Simulation summary

crystal & symmetry & case & theory & remark & result \\
\hline
clean (100) surface of silicon with p(2×2) ordering of buckled dimers & - & F atom (bonded to S; one of 4 alike) of intact adsorbed SF4, surface concentration Γ = 0.85 nm⁻² & r2SCAN ΔSCF on r2SCAN+rVV10 geometries & not checked against measurements; at best metastable, as a reacted form is lower & shift in fluorine 1s binding energy from that of fluorine bonded to sulfur at a distance of 1.66 Å in SF₄ vapour -3.06 eV; initial-state part of the F 1s shift (relative to F bonded to S in gaseous SF4, 1.66 Å from its heavy neighbour) -0.31 eV; final-state (screening) part of the F 1s shift (relative to F bonded to S in gaseous SF4, 1.66 Å from its heavy neighbour) -2.75 eV \\
In-Ga-Zn oxide (amorphous, 4:1:1 metal atomic ratio) & - & O atom (bonded to 3 In and 1 Zn; 3.71 Å from the defect) at an O vacancy (charge +2; the missing O was bonded to 1 In, 1 Ga and 2 Zn; nearest metals In at 2.3 Å, Zn at 2.4 Å, Zn at 2.5 Å, Ga at 3.1 Å and Zn at 3.2 Å) & HSE06 on r2SCAN geometries & such values missed their lab check; a learned potential made the glass; includes a lasting rearrangement of the glass; the sign means little, as η is near 1 & ¹⁷O quadrupolar coupling constant C_Q 2.45 MHz \\
the reaction CCN* → C2* + N* on Rh(111) & - & - & r2SCAN+rVV10//rev-vdW-DF2 & the same calculation in rev-vdW-DF2 missed its lab check; the slab's lower magnetic state isn't used & activation barrier relative to the adsorbed reactant 2.00 eV \\
rutile GeO2 & P42/mnm & N on O's site next to a vacancy of O, in its lowest form at each charge & DFT-HSE06 & its two charges lie on unlike sites or axes; not checked against measurements & CTL (+1/-1) referenced to the valence band edge, cell volume changed hydrostatically by -1.5% 3.160 eV; CTL (+1/-1) referenced to the valence band edge, cell volume changed hydrostatically by +1.5% 3.141 eV; defect level E(+1/-1) − E_v, (001) biaxial strain of -2% 3.267 eV; defect level E(+1/-1) − E_v, (001) biaxial strain of +2% 3.051 eV; thermodynamic transition level (+1/-1) relative to the valence band maximum, uniaxial stress along [100] giving -1% strain, energetically preferred orientation 3.171 eV; thermodynamic transition level (+1/-1) relative to the valence band maximum, uniaxial stress along [100] giving +1% strain, energetically preferred orientation 3.140 eV \\
gas-phase ion-pair formation e⁻ + GeCl3(NMe2) → GeCl3⁻ + NMe2⁺ + e⁻ & - & - & r2SCAN-D4//ωB97X-D3(BJ) & not checked against measurements; a ground state's spin is unsure; the ion is taken intact, though it has a lower isomer & reaction threshold energy from thermochemistry at 0 K 7.65 eV \\
clean α-Al₂O₃(0001) surface & - & F atom (bonded to Si, and to Al of the surface; F-Si 1.89 Å, F-surface Al 1.76 Å) of intact adsorbed SiF4, surface concentration Γ = 0.73 nm⁻² & r2SCAN ΔSCF on r2SCAN+rVV10 geometries & not checked against measurements; partly dissociated, with a bond stretched by over 18%; a bond of the surface opens & F 1s XPS chemical shift referenced to the F atom bonded to Si in the free SiF₄ molecule -2.42 eV; initial-state term of ΔE_B(F 1s) relative to F attached to Si in SiF₄ gas -0.78 eV; F 1s final-state shift (screening part only) vs. Si-bonded F in SiF₄(g) -1.64 eV \\
gaseous TaHCl2 & - & name: dichlorohydridotantalum & ωB97X-D3(BJ) & - & vibrational zero-point energy 0.215 eV \\
amorphous Si₃N₄ with surface densities of 4.3 NH₂ and 4.3 NH per nm² & - & dimethylbis(methylcyclopentadienyl)hafnium adsorbed on a full inhibitor layer of acetic acid (bound by AcOH + NH2* → C2H3O2* + NH3; 4.3 per nm²), 1.16 nm² slab cell, gas phase at 10 Pa & transition-state theory on HSE06-D3(BJ)//r2SCAN+rVV10 & not checked against measurements; one patch of a glass that a learned potential made; the slab has a lower form; with estimated vibrations & log10 of the equilibrium site occupancy (fraction of sites) by the intact molecule at 250 °C, neglecting reactions -5.9 \\
rutile TiO2 & P42/mnm & interstitial Mg & r2SCAN with HSE06 band edges & a lower state may be missing; a further charge may be stable & upper limit of the stable charge-state range 2 e; lowest stable charge state 0.00 e \\
aqueous [Fe(NH3)3(H2O)3]²⁺ & - & octahedral, quintet & ωB97M-V/SMD//B3LYP-D4 with no outer waters & - & IAO charge on Fe 1.40 e; average IAO charge per NH3 ligand 0.12 e; IAO group charge averaged over the water ligands 0.08 e; max q_IAO(H) 0.430 e; spin population on Fe 3.79 \\
Ni(CH₂CHCH₂)* + H* → Ni* + CH₃CHCH₂* on NiAl(110) (mixed Al/Ni termination) & - & - & optB88-vdW//rev-vdW-DF2 & this method puts whole depositions too far uphill & ΔE_rxn (species adsorbed separately) 0.65 eV \\
wurtzite ZnO & P63mc & Mn on Zn's site, in its lowest form at each charge & DFT-HSE06 & not checked against measurements & transition level ε(2+/+) measured from the VBM 0.19 eV; pressure derivative of the (+2/+1) level position above the valence-band maximum -22 meV/GPa; pressure coefficient of the energy separation from the (+2/+1) level up to the CBM 39 meV/GPa \\
Ga-substituted Pbca Hf₀.₅Zr₀.₅O₂ (antipolar orthorhombic), Ga/(all cations) = 18.8%, compensating O vacancy site fraction = 4.69% & - & stress-free, Hf₁₃Zr₁₃Ga₆O₆₁ SQS supercell, one configuration & r2SCAN+rVV10 & - & effective number of nearest neighbors of Ga 5.0; mean bond length around Ga 1.965 angstrom; effective number of nearest neighbors of Hf 6.6; mean bond length around Hf 2.125 angstrom; effective number of nearest neighbors of Zr 6.6; mean bond length around Zr 2.133 angstrom \\
thermally driven atomic layer deposition of TiAl on (110)-oriented, aluminum-terminated gamma TiAl via successive Ti(C₆H₆)₂, Al(CH₃)₃ and H₂ exposures & - & doses: 10 Pa for 2 s then 100 Pa for 10 s then 100 Pa for 10 s, with 5 s purges & a mean-field microkinetic model on optB88-vdW//rev-vdW-DF2 (worse than guessing on published processes) & this model missed its lab check; the model has no sink for the precursor's carbon, so any that stays limits growth; saturation is unsure, as dense layers rebuild the surface; no growth of TiAl, with solid TiC favoured; that may be false, as this functional puts deposition too far uphill; not yet steady; the lack of growth may be false, as a ligand can't leave in the model & net Al growth per cycle at 100 °C 0.00 atoms/nm²; net Ti growth per cycle at 100 °C 0.00 atoms/nm²; net Al growth per cycle at 200 °C 0.00 atoms/nm²; net Ti growth per cycle at 200 °C 0.00 atoms/nm² \\
otherwise H-covered Si(001)-2×1, with its top two layers of Ge & - & reaction Cl* + H* → HCl(g) (recombinative desorption) at the two atoms of one dimer (Ge-Cl and Ge-H), 2.36 nm² surface cell & r2SCAN+rVV10 & - & ZPVE correction to the activation barrier -0.07 eV; ZPE correction to the reaction energy, with separated products as the final state -0.06 eV \\
cubic platinum dialuminide(100) & Fm3̄m & outer planes as cut: Al2/Pt/Al2/Pt at depths of 0.0/1.5/3.0/4.4 Å & optB88-vdW//rev-vdW-DF2 & not checked against measurements & surface energy γ (at mid-range chemical potentials) 1.61 J m-2 \\